Calculated properties

[HSE06] Zr2N2O [I4/mmm]: calculated band gap = 2.70 eV
[GGA-PBEsol] (10-10)-oriented GdCuIn surface [P-62m], 6.4 Å film: calculated band gap = 0.00 eV
[HISS] (100)-oriented Rb2NiBr5 surface [I4mm], 14.9 Å film: EA = 6.20 eV
[GGA-PBEsol] Ce2CuPtIn [Pmc21]: volume per atom = 21.8 Å^3/atom
[PET-OMat-S (machine-learned potential)] (110)-oriented CsCl-type NpTe surface, 7.8 Å film: E_surf = 0.55 J m⁻²
[GGA-PBEsol] SnSiO4 [P63] (remark: doubtful: the cell and its end members may not have kept one structure): mixing energy relative to SiO2 and SnO2 in the P6322 structure = 5.743 meV/atom
[HSE06] (11-20)-oriented CaAlSiH surface [P3m1], 4.1 Å film: calculated band gap = 0.83 eV
[r²SCAN] (100)-oriented Sc2As surface [P4/nmm], 11.8 Å film: E_surf = 1.25 J m⁻²